First-principles data

a-In–Ga–Zn–O with cation ratio In:Ga:Zn = 5:1:6, O atom (bonded to 1 In, 1 Ga and 2 Zn; 2.74 Å from the defect) at an O vacancy (charge 0; the missing O was bonded to 2 In and 2 Zn; nearest metals Zn at 1.7 Å, In at 1.8 Å, In at 2.0 Å, Zn at 2.4 Å and Zn at 3.1 Å) / HSE06 on r2SCAN geometries (remark: such values missed their lab check; a learned potential made the glass) / electric quadrupole coupling constant C_Q of the O-17 nucleus: 2.82 MHz
Si, interstitial As atom, charge +1, atom: As with 5 Si at 2.23 to 2.86 Å, part of the defect / PBEsol ΔSCF on r2SCAN geometries (remark: such values missed their lab check; one k-point can split like atoms by about 0.3 eV) / As 3d XPS chemical shift vs. As on the Si site (q = +1): -1.02 eV
free pair of neutral gold and bismuth atoms, zero of energy at infinitely separated atoms, lowest electronic state obtained / scalar-relativistic MP2 (remark: not checked against measurements) / energy relative to the separated atoms at R = 0.9 Å: 654.6 eV / energy relative to the separated atoms at R = 1 Å: 412.6 eV / energy relative to the separated atoms at R = 1.1 Å: 265.1 eV
gas-phase reaction HfCl4 + Si(NH2)3 → HfCl3 + SiCl(NH2)3, second reactant: a molecular model of a K centre, which is a threefold Si with an unpaired electron; surface modeled: silicon nitride / transition-state theory with Eckart tunneling on r2SCAN-D4//ωB97X-D3(BJ) (remark: not checked against measurements; in ωB97M-V at 300 °C it's limited by collisions, so only an upper bound; the pair has a much lower bound form, so the molecule may stay on the site instead; another of the model's groups binds in the highest saddle, which may lie too low; overstated, as the saddle lies below the reactants; the pair may be trapped as a complex; strong spin-orbit coupling is left out) / decadic logarithm of the reaction rate constant in cm³ per molecule per second at 100 °C in the high-pressure limit: -11.0 / decadic logarithm of the reaction rate constant in cm³ per molecule per second at 200 °C in the high-pressure limit: -10.7 / decadic logarithm of the reaction rate constant in cm³ per molecule per second at 300 °C in the high-pressure limit: -10.6 / decadic logarithm of the reaction rate constant in cm³ per molecule per second at 400 °C in the high-pressure limit: -11.0